| compound | space group | system | theory | remark | result |
|---|---|---|---|---|---|
| CaMnO3 | Pnma | (101) surface | r2SCAN+U | may be polar | surface energy σ 1.46 J/m² |
| Ca6La6ScGa6Al6Hf6SbO48 | R-3 | (01-12) surface | DFT-r2SCAN | - | surface energy σ 1.45 J/m² |
| CuAuAl$_2$O$_4$ | No. 187 | - | r2SCAN+U | - | theoretical density 7.45 g/cm3; energy relative to competing phases 59 meV/atom |
| SrGeN$_2$ | No. 14 | - | DFT-HSE06 | - | theoretical E$_g$^dir 4.01 eV |
| YTiRuO$_6$ | No. 1 | - | DFT-r2SCAN | - | E$_{form}$ -2.62 eV per atom |
| NiPtS2Cl2 | R-3m | - | r2SCAN+rVV10 | - | theoretical density 5.40 g/cm3; energy relative to competing phases 9 meV/atom; cohesive energy of the solid 4.08 eV per atom |
| Ga$_2$Sb$_2$Te$_5$ | No. 164 | - | r2SCAN+rVV10 | - | E$_{form}$ -0.25 eV per atom |
| molybdenum(III) oxide | No. 206 | - | r2SCAN+U | - | shear elastic modulus 60 GPa; modulus of elasticity in tension 162 GPa |
| (BF3)(PF3) | P213 | (302) surface | r2SCAN+rVV10 | - | surface energy σ 0.04 J/m² |
| Sc$_2$SbTe (10-11) | No. 194 | - | r2SCAN+rVV10 | - | surface energy σ 0.99 J/m² |
| In6WO12 | R-3 | - | DFT-r2SCAN | - | theoretical density 7.55 g/cm3; energy relative to competing phases 7 meV/atom; cohesive energy of the solid 4.91 eV per atom |
| PbSn$_2$GeTe$_4$ (2 0 1) | No. 8 | - | r2SCAN+rVV10 | - | surface energy σ 0.37 J/m² |